Computed values

## Si(100)-2×1 fully covered by Br-Si-Si-Br dimers, recoil ejection of Si from the surface, kick along the outward normal to the Si atom, which has 4 Si-Si bonds to the surface and lies 3.31 Å below the highest atom, 1.18 nm² cell at 0 K
PBEsol on r2SCAN geometries results
remark: the same calculation in r2SCAN missed its lab check on differences between elements' cohesive energies
energy cost of removing a neutral silicon atom with all atomic positions fixed: 8.93 eV

## Ge(100)-(2×1), with one OH and one H on each dimer, and every OH on the same side of the row, recoil ejection of H from the surface, kick along the outward normal to the H atom, which has 1 H-Ge bond to the surface and lies 0.66 Å below the highest atom, 1.28 nm² cell at 0 K
r²SCAN results
remark: this method missed its lab check on differences between elements' cohesive energies
energy cost of removing a neutral hydrogen atom with all atomic positions fixed: 3.15 eV

## F-modified hydroxylated m-HfO2(-111) (2.3 terminal + 2.3 bridging OH/nm², 3.1 OH/nm² replaced by F), recoil ejection of HfF from the surface, kick along the outward normal to the group HfF as a whole with ligands that it shared with its neighbours, which has 6 Hf-O and 1 F-Hf bonds to the surface and whose Hf lies 2.66 Å below the highest atom, 1.31 nm² cell at 0 K
RPBE on r2SCAN geometries results
remark: not checked against measurements
unrelaxed removal energy of neutral HfF (all atoms fixed): 18.16 eV

## pristine Cu(111) after an uptake of 4.6 N atoms nm⁻², recoil ejection of CuN from the surface, kick along the outward normal to the group CuN as a whole with ligands that it shared with its neighbours, which has 8 Cu-Cu, 1 Cu-N and 3 N-Cu bonds to the surface and whose Cu lies 0.27 Å below the highest atom, 0.66 nm² cell at 0 K
RPBE on r2SCAN geometries results
remark: the same calculation in r2SCAN missed its lab check on differences between elements' cohesive energies
unrelaxed removal energy of neutral CuN (all atoms fixed): 5.40 eV